* bare Ir(111), surface Ir atom (bonded to 9 Ir, and to Mo of the adsorbate; 0.1 Å above the adsorbate-free surface's top heavy atom) beside the adsorbed product of the step MoCl5 → MoCl4* + Cl*, coverage 0.98 per nm²: PBEsol ΔSCF on r2SCAN+rVV10 geometries (remark: its lab check passed, but had no case like this; the product may have lower forms) Ir 4f7/2 BE (vs. E_F, one-point calibration to experiment) 60.85 eV, binding energy offset of the iridium 4f7/2 photoemission peak from the substrate's own peak 0.04 eV